compound, case, method, remark, bottom Mo net Bader charge per unit interface area [e/nm²], net areal Bader charge of the upper Ni3Si layer [e/nm²]
bcc Mo(110) / L12 Ni3Si(111) junction, "listed bottom to top, common cell with 12:4 surface unit cells, peak strain 2.5%, successive crystals' close-packed directions rotated 7°", r²SCAN, an idealized interface, 2.9, -2.9